Computed values

DFT-LDA gives a 2D form of Sn2PbGeSe4 (remark: doubtful) an enthalpy of mixing from the two-dimensional end members SnGeSe2 and SnPbSe2 of the same structure type of -2.149 meV/atom.